Computed values

DFT (PBEsol) gives a neutral P vacancy in In4N2PSb (P1) (32-atom cell, from the pure elements) a formation energy of -0.3 eV.
SevenNet-0 (machine-learned potential) predicts that neutral antisite tin on the silver sublattice ($\mathrm{Sn_{Ag}}$) (site 5 of 8) in Ag$_{12}$Sn$_3$Sb (Pmm2) (32-atom supercell, elemental reference states) has a formation energy of 0.3 eV.
PBE+D3(BJ) gives a neutral vacancy on the magnesium sublattice ($\mathrm{V_{Mg}}$) (site 1 of 2) in MgZn$_2$O$_3$ (P1) (24-atom supercell, elemental reference states) (remark: doubtful: it includes the strain energy of another functional's geometry) a formation energy of 8.6 eV.
MACE-MPA-0+D3(BJ) (machine-learned potential) gives a neutral vacancy on the antimony sublattice ($\mathrm{V_{Sb}}$) in L-SbOF (Pnma) (24-atom supercell, elemental reference states) a formation energy of 5.1 eV.